Simulation summary

- Ge₄SeS₃ [P1̄], indium on the germanium site (InGe), ordered compound, not a random alloy, Wyckoff site 2i, 3 × S at d_avg = 2.44 Å: r²SCAN+rVV10 distance from the In atom to its nearest neighbour, S (charge -1) 2.74 Å, displacement of the In atom from the lattice site (charge -1) 0.31 Å